Simulation summary

| Compound | Symmetry | Case | Method | Remark | Result |
|---|---|---|---|---|---|
| monoclinic NiPd2CuSn4 | C2/m | - | PBEsol | - | lowest ω_opt(Γ) (< 0 if imaginary) 70.15 cm^-1 |
| cubic MoMnIrGe | F-43m | - | PBEsol | doubtful | near-Fermi-level density of states (DOS, window half-width ≈ 0.2 eV) 0.331 states/eV per atom; Fermi-surface average of vF 3.425 10⁵ m/s; spin polarization P close to the Fermi level 45.25 %; G_VRH 100.3 GPa; E_VRH 265.1 GPa; elastic stiffness c11 349.5 GPa |
| monoclinic ordered ScP0.25As0.25Sb0.5 | P2/m | - | PET-OMAD-S (machine-learned potential) | - | heat of formation -1.22 eV per atom |
| tetragonal K2IrCl2Br4 | I4/mmm | - | SevenNet-0 (machine-learned potential) | - | mean atomic volume 31.2 A^3/atom |
| monoclinic C8H10P2 | P21/c | - | HSE06+D3(BJ) | - | theoretical energy band gap 4.52 eV |
| cubic MnHg3Se4 | P-43m | - | HSEsol | - | highest spin magnetic moment among all atomic sites 4.430 Bohr magnetons |
| orthorhombic ordered GaTe0.5Se0.5 | Ima2 | - | PET-MAD-S 1.6 (machine-learned potential) | - | maximum phonon frequency at Γ (simulation cell) 261.9 cm^-1 |
| tetragonal RuAl5 | P4/mmm | - | PET-OMat-S (machine-learned potential) | - | B0 89 GPa |
| rhombohedral Mn2Fe3Pt3 | R3m | at 3 GPa | r2SCAN | - | net magnetic moment μ 0.00 Bohr magnetons per atom |
| orthorhombic ordered Cu3Si0.5Ge0.5 | Pmm2 | -1% uniaxial strain along [100] | PBEsol | - | power reflection coefficient at 589 nm 53.42 %; refractive index at 589 nm 2.999; extinction coefficient at 589 nm 3.124; refractive index at 193 nm 1.400; extinction coefficient at 193 nm 2.084 |
| tetragonal KCuH3 | I4/mmm | - | PET-OMat-S (machine-learned potential) | - | elastic stiffness c11 46.39 GPa; elastic stiffness c12 -6.63 GPa; elastic stiffness c13 13.53 GPa; elastic stiffness c33 33.07 GPa; elastic stiffness c44 24.82 GPa |
| tetragonal Li4HfS4 | I-42m | - | LDA | - | heat of formation -1.42 eV per atom |
| Cd2TeSO8 | P-4m2 | on the lattice of Mg2TeSO8 | r2SCAN | - | theoretical energy band gap 3.79 eV |
| HfZrSi2 | P4/mmm | +2% uniaxial strain along [100] | r2SCAN | - | mean atomic volume 19.5 A^3/atom |
| PbMgF4 | Cmcm | - | PET-MAD-S 1.6 (machine-learned potential) | - | lowest ω_opt(Γ) (< 0 if imaginary) -84.76 cm^-1 |
| orthorhombic YBr3 | Pmmn | - | DD-r2SCANH | - | theoretical direct band gap 6.070 eV |
| cubic CdScPdNi | P-43m | - | AM05 | doubtful: it includes the strain energy of another functional's geometry | energy relative to the ordered F-43m structure 25.04 meV/atom |
| trigonal Ba6IrO | P-31m | - | LDA | - | near-Fermi-level density of states (DOS, window half-width ≈ 0.2 eV) 0.942 states/eV per atom |
| orthorhombic CH4P2S | P21212 | at 0.5 GPa | HSE12s | - | theoretical direct band gap 2.444 eV |
| tetragonal CrRu2Ni9 | P4/mmm | - | PBEsol | - | net magnetic moment μ 0.18 Bohr magnetons per atom |
| SmAu2Ge2 | I4/mmm | - | WC | - | near-Fermi-level density of states (DOS, window half-width ≈ 0.2 eV) 1.883 states/eV per atom; spin polarization P close to the Fermi level 83.91 %; highest spin magnetic moment among all atomic sites 5.590 Bohr magnetons |
| rhombohedral Y3ScO6 | R-3 | - | TASK | - | theoretical direct band gap 6.222 eV |
| orthorhombic HfO3 | Cmcm | +1% biaxial strain in the (010) plane | MACE-MPA-0+D3(BJ) (machine-learned potential) | - | energy difference ΔE with respect to the unstrained lattice 1.835 meV/atom; mean in-plane normal stress in the tension-positive convention 2.301 GPa |
| orthorhombic C2N2 | Pbca | -2% biaxial strain in the (001) plane | evGW@r2SCAN | - | theoretical energy band gap 9.89 eV |